Calculated properties

compound & symmetry & case & functional & remark & result \\
\hline
rhombohedral RbCl$_3$ & No. 166 & fluorine on the chlorine site (2-fold site), 8.33% F & HSE & doubtful & computed largest energy gap near the Fermi level 3.119 eV \\
rhombohedral LiNi$_2$IO$_6$ & No. 146 & - & r²SCANh & - & computed largest energy gap near the Fermi level 2.935 eV; computed electronic gap between occupied and empty levels 2.935 eV; maximum local spin moment 1.701 μ_B \\
cubic Cu$_3$Ge & No. 221 & (311) face, 6.6 Å film & DFT-LDA & doubtful: it includes the strain energy of another functional's geometry & specific surface energy 1.45 J/m^2 \\
rhombohedral Hf$_2$S$_3$ & No. 148 & neutral hafnium vacancy (site 1 of 3), 30-atom cell & HSE & - & DOS near E$_F$ (about ±0.4 eV) 0.267 states/eV per atom \\
tetragonal CaIn$_2$Ga$_2$ & No. 139 & - & GGA-PBEsol & - & heat of formation -0.29 eV atom⁻¹ \\
PtIn2 & Fm-3m & Si substituting for In, 1 in 16 & SG4 & - & DOS near E$_F$ (about ±0.4 eV) 0.407 states/eV per atom \\
TaCrGaC & P-3m1 & (11-20) surface, 6.0 Å film & r²SCAN+rVV10 & doubtful: it includes the strain energy of another functional's geometry & specific surface energy 2.49 J/m^2 \\
trigonal MnPt$_2$Ni$_9$ & No. 164 & - & MACE-MPA-0 (machine-learned potential) & - & volume per atom 12.0 A^3/atom \\
ScPtAgIn & F-43m & (110) surface, 9.3 Å film & r²SCAN & doubtful & DOS near E$_F$ (about ±0.2 eV) 0.503 states/eV per atom \\
tetragonal HfRu$_2$FeC & No. 123 & - & r²SCAN & - & lattice constant a 4.054 angstrom; lattice parameter c 3.834 angstrom \\
In2Al3GaN6 & Pm & - & PET-MAD-S 1.6+D3(BJ) (machine-learned potential) & - & volume per atom 12.0 A^3/atom \\
tetragonal Zr$_2$Sb & No. 139 & (100) face, 6.1 Å film & GGA-PBEsol & - & specific surface energy 1.69 J/m^2 \\